Crystal & Symmetry & Case & Theory & Calculated band gap [eV] \\
\hline
AuRbTe$_2$Zn & Cmme & biaxially strained by -2.4% in the (010) plane & HSE06 hybrid DFT & 2.26 \\
Nb$_4$PtRu$_5$ & C2/m & - & DFT (PBEsol) & 0.00 \\